product complex of the vapor-phase ligand redistribution AlH2Cl + SiH4 → AlH3 + SiH3Cl, singlet state; ωB97X-D3(BJ); Al-Cl distance (bond that the reaction breaks) 2.51 Å; Al-Cl Mayer bond order (bond that the reaction breaks) 0.34; Si-H distance (bond that the reaction breaks) 2.82 Å; Si-H Mayer bond order (bond that the reaction breaks) 0.05; Al-H distance (bond that the reaction forms) 1.60 Å; Al-H Mayer bond order (bond that the reaction forms) 0.90